Calculated properties

AgZn2AlTe4 (space group I-42m) by r2SCAN+rVV10 -> volume per atom 29.2 Å³ per atom
PdIrMo (space group No. 10) by r²SCAN -> volume per atom 14.8 Å³ per atom